Simulation summary

[RPBE//r2SCAN+rVV10] 0.8 O per nm² adsorbed on fully H-capped Ge(111) (one H on every topmost Ge), 1.25 nm² surface cell (remark: r2SCAN+rVV10 missed its lab check on level shifts): shift of the vacuum level from the unmodified surface, relative to the potential deep in the slab = 0.06 eV
[HSE06] an O vacancy near the interface of amorphous Y2O3 on amorphous SiO2, 1.7 Å into the amorphous Y2O3 from interface 1, at a site bonded to 4 Y (remark: one site in one model; this method missed its lab check): isotropic part of the 89Y hyperfine tensor at the atom with the largest spin, charge state +1 = -146.8 MHz
[PW6B95-D3(BJ)//ωB97X-D3(BJ)] reactant complex for gas-phase abstraction from CrO2Cl2 by CH3 to give CrO2Cl and CH3Cl, multiplicity = 2 (remark: not checked against measurements): ΔH(298 K) relative to separated reactants = -0.4 kJ mol⁻¹
[r²SCAN] TiSi2 (#63), N at an interstitial site, 1 bar N2 atmosphere, in the absence of compound formation (remark: not checked against measurements): log₁₀ solubility of N (N/host atomic ratio) at 100 °C = -20.3, log₁₀ solubility of N (N/host atomic ratio) at 400 °C = -13.5, log₁₀ solubility of N (N/host atomic ratio) at 800 °C = -10.3
[ωB97M-V/SMD//B3LYP-D4] the transition state in the aqueous oxidation of the Si-Ge bond of Si(GeH3)(OH)2-GeH3 (a cluster model of SiGe) by H2O2, no further explicit waters, etchant at 1 mol/L, one-step oxidation; at this point: Si-O forms, Ge-O forms, Si-Ge breaks, O-O breaks and H transfer: WBI(Si–Ge_leaving) = 0.65, net atomic charge of the silicon centre from intrinsic atomic orbitals = 1.27 e, leaving Ge atom charge (IAO) = 0.19 e, Si-O Wiberg bond order (forming bond) = 0.36
[PBEsol] individual manganese adatom on the surface of monolayer 1T-HfSe2 (remark: the same calculation in r2SCAN+rVV10 missed its lab check on metal adatoms; a closer site of lower spin may have been missed): atomic adsorption energy with respect to the isolated atom (negative means binding) = -3.142 eV
[RPBE//rev-vdW-DF2] adsorbed atomic H on Si-terminated Mo3Si(110) precovered with 11.8 × 10¹⁴ N atoms/cm², surface cell area 1.35 nm² (remark: the same calculation in rev-vdW-DF2 missed its lab check on clean surfaces; the surface itself rearranges; the layer rearranges into a higher form than its reference, and a lower one may exist; the layer has a lower arrangement that the search missed; may include a further rebuilding of the surface): formation energy relative to H2(g) = -0.92 eV, change in adsorbate binding energy from the clean surface (positive = weakened, negative = strengthened) = -0.99 eV
[rev-vdW-DF2] the reaction Ni(CO)4* → Ni(CO)3* + CO* on Si-terminated NiSi2(111) precovered with 2.6 N(CH3)2 per nm², 1.15 nm² cell: Ni-C separation at the saddle point for the dissociating bond = 1.92 angstrom, ν‡ (magnitude of the imaginary frequency, fixed slab) = 103 cm⁻¹, q_ads(TS), net Bader charge = -1.49 e, ZPE correction to Ea,fwd = -0.07 eV
[CCSD(T)//ωB97X-D3(BJ)] gas-phase dissociation GaF3(NHMe2) → GaF2(NHMe2) + F (remark: not checked against measurements): dissociation energy at 0 K = 5.82 eV
[harmonic transition-state theory on r2SCAN+rVV10//rev-vdW-DF2] reaction Al(CH3CH(CH2)CH3)I* → AlI* + CH3CH(CH2)CH3* on Al/Cu-terminated η2-CuAl(001) (axes b < c < a) (remark: the same calculation in rev-vdW-DF2 missed its lab check on barriers): log10 k_fwd (s⁻¹) at 200 °C = 5.8, log10 k_fwd (s⁻¹) at 300 °C = 6.9, log10 k_fwd (s⁻¹) at 400 °C = 7.7, log10 of the reverse rate constant in s⁻¹ at 300 °C, per site at unit coverages = 6.3
[PBEsol ΔSCF on r2SCAN+rVV10 geometries] hydroxylated m-ZrO2(-111) slab with 4.5 bridge-bonded OH per nm² of surface, N atom (bonded to C and N, and to Zr of the surface) of intact adsorbed 1,2,4-triazole, surface coverage 0.75 nm⁻² (remark: its lab check passed, but had no case like this): N 1s BE (vs. E_vac of the adsorbate-free surface, one-point calibration to experiment) = 405.16 eV
[ωB97M-V/SMD//B3LYP-D4 with no outer waters] aqueous [CrBr(H2O)5]²⁺ ion, octahedral, S = 3/2: energy of the highest occupied molecular orbital = -10.082 eV, LUMO energy level (E_LUMO, potentially a diffuse state) = -0.889 eV, continuum-model energy of solvation = -975.9 kJ mol⁻¹, electric dipole moment with respect to the center of mass = 15.61 D